Calculated properties

a dielectric-dependent hybrid with spin–orbit coupling run on interface of PbTi0.25Hf0.75O3 with PbSn0.5Zr0.5O3, coherently strained to (001)-oriented PbSn0.5Zr0.5O3 (remark: this method failed a lab check: barrier for electrons) finished: electron barrier from PbTi0.25Hf0.75O3 into PbSn0.5Zr0.5O3 = 0.137 eV